{"compound": "Cs2IrPdO6", "space_group": "P-3m1", "system": "neutral Pd interstitial, 30-atom cell", "method": "r²SCAN", "remark": "not the ground state", "greatest distance moved by any host atom [angstrom]": 0.674}
{"compound": "tetragonal Ni2 Se4 Zn1", "space_group": "I41/amd, tetragonal", "system": "neutral zinc self-interstitial, supercell size: 28 atoms", "method": "r²SCAN", "remark": "doubtful: a label or description may not fit the structure that was computed", "greatest distance moved by any host atom [angstrom]": 2.101}
{"compound": "trigonal Y2 Zn3 Zr1", "space_group": "P-3m1, trigonal", "system": "neutral vacancy on the yttrium sublattice, supercell size: 36 atoms", "method": "r²SCAN", "greatest distance moved by any host atom [angstrom]": 0.701}
{"compound": "rhombohedral Cd1 Mg1 S2", "space_group": "R3m, rhombohedral", "system": "neutral magnesium self-interstitial, supercell size: 32 atoms", "method": "r²SCAN", "greatest distance moved by any host atom [angstrom]": 2.938}